Calculated properties

CdHg4SeTe4 (R3m) was studied in optB88-vdW, where its cell volume per atom equals 36.1 Å^3/atom. Within r2SCAN meta-GGA, magnesium silver titanium sulfide (MgAg2TiS4) (I-4) (remark: doubtful) is found to have an average electron effective mass of 1.23 m_0. hafnium tantalum niobium carbide (HfTaNbC3) (Imm2) (-0.5% uniaxial strain along [100]) was studied in r2SCAN meta-GGA, where its average DOS within approximately ±0.2 eV of the Fermi level equals 0.281 states/eV per atom, its energy relative to the unstrained structure equals 0.469 meV per atom and its uniaxial stress (tension positive) equals -2.581 GPa. beryllium zinc sulfide (BeZn2S3) (Imm2) (at 3 GPa) was studied in DFT-LDA, where its frequency of the lowest Γ-point optical mode (negative values denote imaginary frequencies) equals 91.91 cm^-1, its direction-averaged optical dielectric constant equals 5.980 and its n_avg (long-wavelength limit, mean over directions) equals 2.445. Within HSE06 hybrid DFT, SrCa2Sb2 (P-3m1) is found to have a computed band gap E_g of 1.76 eV. Within Stillinger-Weber (force field), ordered Cd0.875Zn0.125Se (P3m1) is found to have a cell volume per atom of 27.0 Å^3/atom. ordered Ge0.1Sn0.9 (R3m) (+3% biaxial strain in the (0001) plane, other dimensions held) was studied in HSE06 hybrid DFT, where its computed band gap E_g equals 0.00 eV. Sc3HfCu2 intermetallic (P4/mmm) was studied in r2SCAN meta-GGA, where its average DOS within approximately ±0.2 eV of the Fermi level equals 0.842 states/eV per atom, its ħω_p (directional average) equals 3.724 eV, its ω_p (basal plane) equals 4.182 eV, its c-axis Drude plasma frequency equals 2.574 eV, its (ρλ)_avg over directions equals 12.65 10⁻¹⁶ Ω m² and its in-plane ρ_0 × λ (⊥ c) equals 10.19 10⁻¹⁶ Ω m².